Computed values

Mg3NiO4 [Pm-3m] by r2SCAN+U, at 300 K with vibrations → vibrationally corrected r²SCAN+U equilibrium volume at 300 K 9.41 Å³ per atom
SrBi3Fe3TiO12 [R3] by r2SCAN+U, at 300 K with vibrations → vibrationally corrected r²SCAN+U equilibrium volume at 300 K 12.56 Å³ per atom
Mg2NiO3 [C2/m] by r2SCAN+U, at 300 K with vibrations → vibrationally corrected r²SCAN+U equilibrium volume at 300 K 9.37 Å³ per atom
BaMn2O4 [Pbcn] by r2SCAN+U, at 300 K with vibrations → vibrationally corrected r²SCAN+U equilibrium volume at 300 K 14.45 Å³ per atom
Ti2VO4 [Cmmm] by r2SCAN+U, at 300 K with vibrations → vibrationally corrected r²SCAN+U equilibrium volume at 300 K 10.81 Å³ per atom
MnSb4O12 [P1] by r2SCAN+U, at 300 K with vibrations → vibrationally corrected r²SCAN+U equilibrium volume at 300 K 11.92 Å³ per atom
Na4Cu3FeO8 [R-3m] by r2SCAN+U, at 300 K with vibrations → vibrationally corrected r²SCAN+U equilibrium volume at 300 K 10.38 Å³ per atom